First-principles data

Task: estimate the strained cells' levels (r2SCAN, without spin-orbit coupling) result for SnBaGeSbAs in P4$_{2}$ (temperature: 300, bands: hse06, carriers: electrons, doping: 19).
Answer: electron DP constant 0.8 eV

Task: estimate the phonons at Γ and the response to a field (r2SCAN+rVV10) result for CdSbAs in I2$_{1}$2$_{1}$2$_{1}$ (temperature: 600, bands: hse06, carriers: electrons, doping: 19).
Answer: ε$_{static}$ as supplied to AMSET 22.6 and effective POP energy 11 meV